Calculated properties

With TASK, we obtain for complex of one oxygen vacancy and 2 hydrogen atoms near the a-La2O3/a-SiO2 interface (6.0 Å into the amorphous SiO2 from interface 1) (remark: one site in one model; one charge is only metastable; the passivant doesn't stay bonded at the defect; the defect moves or rebonds away from this site; its rebonding leaves an atom further out short of a bond; an unsure charge correction; the same calculation in HSE06 missed its lab check) an E(+3/+2) − E_V, with E_V of amorphous La2O3 of -0.14 eV.